Simulation summary

uncovered (111) face of copper, O atom (bonded to Mo, and to 2 Cu of the surface) of intact adsorbed MoO2Cl2, coverage 1.14 per nm² by r2SCAN+rVV10 (remark: partly dissociated, with a bond stretched by over 18%; at best metastable, as a reacted form is lower) => length of the O–Mo bond 1.78 Å, length of the shortest bond from oxygen to surface copper 2.09 Å, longest O–Cu bond length to the surface 2.23 Å, vertical distance above the highest heavy atom of the adsorbate-free surface 1.8 Å